{"formula": "Sc10C2NCl15", "sg": "P1", "xc": "PBEsol", "electronic density of states near the Fermi level (within about 0.4 eV) [states/eV per atom]": 0.360}
{"formula": "monoclinic beryllium zinc telluride (BeZnTe2)", "sg": "No. 8", "case": "neutral tellurium vacancy defect (site 1 of 4), 32-atom cell, μi = μi(pure element)", "xc": "TM", "remark": "doubtful: it includes the strain energy of another functional's geometry", "ΔEf [eV]": 3.45}
{"formula": "trigonal scandium aluminum nitride (ScAlN2)", "sg": "No. 156", "case": "indium substituting for aluminum (site 1 of 2), substituted fraction x = 1/8", "xc": "r2SCAN+rVV10", "remark": "doubtful: it includes the strain energy of another functional's geometry", "substitutional energy [eV]": 2.86}
{"formula": "LiGeSe2", "sg": "P-1", "case": "Bi substituting for Ge (site 3 of 3), 1 in 6", "xc": "PBEsol", "lattice parameter a [angstrom]": 6.675, "b-axis length [angstrom]": 8.984, "c-axis lattice parameter [angstrom]": 10.72, "doped-site bond distance d_avg, averaged over the 4 nearest neighbours [angstrom]": 2.742, "change in cell volume per atom [%]": 5.894}
{"formula": "rhombohedral SrNi2As2O8", "sg": "No. 148", "case": "chlorine substituting for oxygen (4-fold site), substituted fraction x = 1/32", "xc": "GAM", "total spin moment per cell [μB]": 15, "largest single-site spin moment (m_max) [μB]": 1.551}
{"formula": "Ta2O5", "sg": "Pmmn", "xc": "HSE06", "theoretical widest gap in the density of states around EF [eV]": 3.848, "theoretical HOMO-LUMO gap [eV]": 3.848, "measured": "Ta2O5 (phase not stated): band gap 3.9 eV"}
{"formula": "orthorhombic SiS", "sg": "No. 36", "case": "atomically thin sheet, 2-layer slab", "xc": "rVV10", "cleavage energy [J/m2]": 0.34}
{"formula": "tetragonal Rh8Co intermetallic", "sg": "No. 139", "case": "(001)-oriented surface, 3.7 Å slab", "xc": "HSE06", "remark": "not the ground state; doubtful", "work function φ [eV]": 4.45}
{"formula": "tetragonal hafnium zirconium oxide (HfZrO4)", "sg": "No. 141", "case": "(110)-oriented surface, 3.6 Å slab", "xc": "N12", "ionization potential [eV]": 5.77}
{"formula": "monoclinic RbAuSeS2", "sg": "No. 15", "xc": "PBEsol", "remark": "without LO-TO splitting", "top zone-centre optical mode [cm^-1]": 354}
{"formula": "cubic Nb3Au intermetallic", "sg": "No. 223", "case": "scandium substituting for gold, substituted fraction x = 1/8", "xc": "PET-MAD-S 1.6 (machine-learned potential)", "substitutional energy [eV]": 0.85}
{"formula": "kawazulite (Bi2Te2Se)", "case": "chlorine substituting for tellurium, substituted fraction x = 1/14", "xc": "r2SCAN+D3(BJ)", "lattice parameter a [angstrom]": 4.330, "c-axis lattice parameter [angstrom]": 30.57, "doped-site bond distance d_avg, averaged over the 3 nearest neighbours [angstrom]": 2.982, "change in cell volume per atom [%]": -0.116}
{"formula": "hexagonal titanium sulfide (TiS)", "sg": "No. 187", "case": "scandium substituting for titanium, substituted fraction x = 1/18", "xc": "HISS", "electronic density of states near the Fermi level (within about 0.4 eV) [states/eV per atom]": 0.170}
{"formula": "orthorhombic zinc hafnium oxide (Zn2HfO4)", "sg": "No. 55", "case": "(010)-oriented surface, 4.8 Å slab", "xc": "LDA", "conduction band minimum below the vacuum level [eV]": 3.41}
{"formula": "ZnPSeS2", "sg": "C2/m", "case": "sheet, 1 layer", "xc": "GW (G0W0 from r2SCAN)", "theoretical direct band gap [eV]": 4.225}
{"formula": "Cs2VF4", "sg": "I4/mmm", "case": "(001) surface, 14.6 Å film", "xc": "PBEsol", "remark": "not the ground state", "work function φ [eV]": 1.37}
{"formula": "rhombohedral Sc4HfAl2 intermetallic", "sg": "No. 166", "case": "(10-11)-oriented surface, 8.2 Å slab", "xc": "r2SCAN+SOC", "electronic density of states near the Fermi level (within about 0.2 eV) [states/eV per atom]": 1.380}
{"formula": "tetragonal cesium silver lead chloride (Cs2AgPbCl6)", "sg": "No. 87", "case": "neutral silver-on-chlorine antisite, periodic cell with 40 atoms", "xc": "LDA", "electronic density of states near the Fermi level (within about 0.4 eV) [states/eV per atom]": 0.158}
{"formula": "MgCdSeTe", "sg": "R3m", "case": "(11-20) surface, 4.4 Å film", "xc": "r2SCAN+D3(BJ)-ATM", "remark": "doubtful: it includes the strain energy of another functional's geometry", "surface energy per unit area [J/m2]": 0.38}
{"formula": "monoclinic In3Se2S2", "sg": "No. 12", "case": "(010)-oriented surface, 9.6 Å slab", "xc": "TASK", "work function φ [eV]": 4.44}
{"formula": "tetragonal magnesium mercury zinc selenide (Mg2HgZn2Se5)", "sg": "No. 119", "case": "arsenic substituting for selenium (next to 4 Mg), substituted fraction x = 1/25", "xc": "r²SCAN", "total spin moment per cell [μB]": 0.960, "largest single-site spin moment (m_max) [μB]": 0.287}
{"formula": "tetragonal vanadium tantalum carbide (VTaC2)", "sg": "No. 99", "case": "neutral vanadium-on-tantalum antisite (site 2 of 3), periodic cell with 48 atoms", "xc": "vdW-DF3-opt1", "electronic density of states near the Fermi level (within about 0.4 eV) [states/eV per atom]": 0.466}
{"formula": "trigonal potassium strontium niobium oxide (KSr2Nb3O9)", "sg": "No. 164", "case": "barium substituting for strontium, substituted fraction x = 1/4", "xc": "r²SCAN", "electronic density of states near the Fermi level (within about 0.4 eV) [states/eV per atom]": 0.208}
{"formula": "Ni2Si", "sg": "Pmmn", "case": "(010) surface, 7.5 Å film", "xc": "PBEsol", "surface energy per unit area [J/m2]": 2.19}
{"formula": "orthorhombic scandium phosphide (Sc3P2)", "sg": "No. 62", "xc": "r2SCAN+D3(BJ)-ATM+SOC", "electronic density of states near the Fermi level (within about 0.4 eV) [states/eV per atom]": 0.675}
{"formula": "rhombohedral barium nickel germanide (Ba2NiGe)", "sg": "No. 160", "xc": "PBEsol", "remark": "without LO-TO splitting", "top zone-centre optical mode [cm^-1]": 193}
{"formula": "monoclinic In3Ga5P2As6", "sg": "No. 8", "case": "bismuth substituting for arsenic (site 2 of 6), substituted fraction x = 1/18", "xc": "BEEF-vdW", "substitutional energy [eV]": 0.95}
{"formula": "nickel oxide (NiO2)", "case": "atomically thin sheet", "xc": "r²SCAN", "conduction band minimum below the vacuum level [eV]": 6.91}
{"formula": "anti-K2NiF4-type K4OBr2", "case": "(100)-oriented surface, 10.2 Å slab", "xc": "vdW-DF2", "remark": "doubtful: it includes the strain energy of another functional's geometry", "surface energy per unit area [J/m2]": 0.24}
{"formula": "Li2InAlSe4", "sg": "I-42m", "xc": "r²SCAN", "lattice parameter a [angstrom]": 5.690, "c-axis lattice parameter [angstrom]": 12.08}
{"formula": "tetragonal CeRu4Sn6 intermetallic", "sg": "No. 121", "case": "(001)-oriented surface, 14.6 Å slab", "xc": "N12", "surface energy per unit area [J/m2]": 1.49}
{"formula": "rhombohedral SnGe3S2Se2", "sg": "No. 160", "case": "(11-20)-oriented surface, 3.9 Å slab", "xc": "PBEsol", "conduction band minimum below the vacuum level [eV]": 3.85}